Q: What does PBEsol+DMFT at 600 K with a fixed double counting give for Fe13Zn3 [No. 38]?
A: The proportion of states on the magnetic ions at the poorer edge of the DMFT band gap, defined as 0 if the gap is absent or set by a broad band is 0.00 % and the mean long-time local moment on iron in dynamical mean-field theory is 1.83 μ_B.

Task: estimate the HSE result for Rb2VO3 [No. 64].
Answer: largest atom-resolved magnetic moment 0.67 μ_B, μ_0M_s 0.00 T and energy of the lowest non-ferromagnetic order relative to the ferromagnetic state -55 meV per magnetic atom

Task: estimate the r²SCAN result for Sr2SiO4 (strontium orthosilicate) [No. 164].
Answer: bulk modulus B 75 GPa

Task: estimate the r²SCAN result for lithium tungstate-IV [No. 15].
Answer: total magnetic moment per atom 0.00 μB per atom

Task: estimate the HSE result for Mg2SnGeN4 [No. 121].
Answer: computed energy gap 2.54 eV

Q: What does r²SCAN give for Ti3NbC [C2/m]?
A: The total magnetic moment per atom is 0.00 μB per atom.

Q: What does r2SCAN+U give for Mg3FeO4 [No. 12]?
A: The heat of formation is -2.63 eV/atom.

Q: What does r²SCAN give for MgMnTe2(102) [No. 122]?
A: The surface formation energy is 0.39 J/m².